Calculated properties

- ZnO (P42/mnm), (100) surface, 11.0 Å film: DFT-PBEsol CBM depth below vacuum 4.77 eV [measured: ZnO (P63mc): electron affinity = 4.45 eV]
- wurtzite ZnS(10-10) surface, film 10.0 angstroms in thickness: DFT-PBEsol CBM depth below vacuum 3.90 eV [measured: ZnS (zincblende, F-43m): electron affinity = 3.9 eV]
- SnGeS4, neutral S vacancy in a sheet, 24-atom cell: HSE06@PBE (remark: doubtful) CBM depth below vacuum 5.16 eV
- MgZn2O3(100) surface (C2, monoclinic), film 14.5 angstroms in thickness: DFT-PBEsol CBM depth below vacuum 4.01 eV
- PbSnSSe (R3m), (11-20) surface, 8.4 Å film: HSEsol CBM depth below vacuum 3.42 eV
- BAs (P3m1, trigonal), isolated sheet, 1 monolayer: HSE06@PBE CBM depth below vacuum 3.93 eV
- SnGe2Se2Te(11-20) surface (P3m1, trigonal), film 6.2 angstroms in thickness: DFT-PBE CBM depth below vacuum 4.21 eV
- GaAl4Sb5 (R3m), (11-20) surface, 8.8 Å film: DFT-HSE06 CBM depth below vacuum 3.87 eV
- Ta2O5 (Cmmm), (010) surface, 19.5 Å film: HSE06@PBE CBM depth below vacuum 3.97 eV [measured: Ta2O5 (phase not stated): electron affinity = 3.3 eV]
- WMoO6 (Pmn2_1, orthorhombic), isolated sheet, N = 2 layers: rev-vdW-DF2 CBM depth below vacuum 7.81 eV
- wurtzite InAs(11-20) surface (P6_3mc, hexagonal), film 4.3 angstroms in thickness: PBEsol+D3(BJ) CBM depth below vacuum 3.58 eV [measured: InAs (cubic, F-43m): electron affinity = 4.9 eV]
- Mg2ClBr3 (P2/m, monoclinic), isolated sheet, 1 monolayer: PBE+D3(BJ) CBM depth below vacuum 2.39 eV